Computed values

Formula & System & Functional & Remark & ¹⁷O quadrupole coupling C_Q (eQV_zz/h) [MHz] & Asymmetry parameter η of the electric field gradient tensor \\
\hline
amorphous InGaZnO4 of low density (5.53 g/cm³) & O atom (bonded to 3 Ga; 3.22 Å from the defect) at an O vacancy holding one H (charge -1; as H on metal; the missing O was bonded to 1 Ga and 2 Zn; nearest metals Zn at 1.8 Å, Zn at 2.5 Å, Ga at 2.7 Å, Zn at 3.4 Å and Ga at 3.8 Å) & DFT-r2SCAN & such values missed their lab check; a learned potential made the glass; metals trap two of the electrons, and in HSE06 such forms are almost never as stable as charge +1 & 5.23 & 0.54 \\